Computed values

clean (2 × 1) Si(001) surface, band of the As-H stretch of AsH2 bonded to Si (the higher in wavenumber of 2 such; one mode per cell) at the reacting site after the step AsH3(g) → AsH2* + H* (at neighbouring atoms of two dimers in one row (bare Si and bare Ge)), A_cell = 2.4 nm² by r²SCAN+rVV10 (remark: the product may have lower forms) -> mean bond length ⟨r⟩ of the stretching bonds 1.523 angstrom, Cartesian interatomic force constant along the bond 16.5 eV/Å²